Simulation summary

Task: estimate the PBE result for the (100) surface of AuPS4 in I-4 (16.4 Å film).
Answer: ionisation energy 5.68 eV

Q: What does r²SCAN give for a Ru dopant on an In site (site 4 of 6) in monoclinic AsIn3P2 in Cm (5.56% Ru-doped)?
A: The lattice parameter a is 15.54 Å, the cell length b is 4.199 Å, the lattice parameter c is 10.01 Å, the ⟨d⟩ from the doped site to its 4 NNs is 2.312 Å and the volume change per atom is -1.624 %.

Q: What does PBE give for a neutral Ag vacancy (site 4 of 4) in Ag6SnSb in Pmm2 (32-atom cell)?
A: The average displacement of first-nearest-neighbor atoms away from the defect site is -0.042 Å and the maximum atomic displacement in the host lattice is 0.091 Å.

Q: What does LDA give for a Sc dopant on a Hf site in C15 HfW2 (1 of 8 replaced) (remark: doubtful: it includes the strain energy of another functional's geometry)?
A: The substitution energy E_sub is 0.56 eV.

Q: What does PET-MAD-S 1.6 (machine-learned potential) give for the (11-20) surface of CdZnAsI in R3m (8.9 Å film)?
A: The γ_surf is 0.21 J m⁻².

Q: What does MEAM (force field) give for monoclinic CuPt in C2/m?
A: The volume is 13.6 Å³/atom.

Task: estimate the HSE06@PBE result for a 2D form of orthorhombic Sb2Se3 in Pnma (number of layers: 2).
Answer: CBM depth below vacuum 4.04 eV
In the lab, Sb2Se3 (Pnma) shows an electron affinity of 4.15 eV.

Q: What does LDA give for a (001)-oriented surface of orthorhombic RhRu3 in Cmcm (slab thickness = 6.5 Å)?
A: The average DOS within approximately ±0.2 eV of the Fermi level is 1.288 states/eV per atom.

Q: What does PBE give for a Ge dopant on an Al site (5-fold site) in tetragonal Al4Sr in I4/mmm (2.78% Ge-doped)?
A: The average DOS within approximately ±0.4 eV of the Fermi level is 0.302 states/eV per atom.

Q: What does PBE give for a (100)-oriented surface of α-As2Te3 (slab thickness = 13.9 Å)?
A: The γ_surf is 0.04 J m⁻².

Q: What does PBEsol give for orthorhombic Al8TbY in Imm2?
A: The volume is 18.5 Å³/atom.

Task: estimate the MACE-MPA-0 (machine-learned potential) result for a (0001)-oriented surface of rh-In2O3 (slab thickness = 4.9 Å).
Answer: γ_surf 1.15 J m⁻²

Task: estimate the r²SCAN result for a (11-20)-oriented surface of hexagonal Cr2SbTe in P-6m2 (slab thickness = 6.0 Å) (remark: doubtful: it includes the strain energy of another functional's geometry).
Answer: γ_surf 0.84 J m⁻²

Task: estimate the PET-OMat-S (machine-learned potential) result for the (11-20) surface of SiC in P63/mmc (7.1 Å film).
Answer: γ_surf 2.64 J m⁻²
Experimentally, SiC (phase not stated) has a mean surface energy of 2.8 J/m² (ceramic).

Q: What does PBEsol give for a (100)-oriented surface of orthorhombic GeNi in Pnma (slab thickness = 10.7 Å)?
A: The γ_surf is 2.05 J m⁻².

Q: What does PBEsol give for a Pb dopant on a Ga site in rhombohedral GaN4ScY2 in R3m (1 of 4 replaced)?
A: The calculated largest spacing between adjacent energy levels near the Fermi level is 0.510 eV and the calculated energy gap between occupied and unoccupied states is 0.000 eV.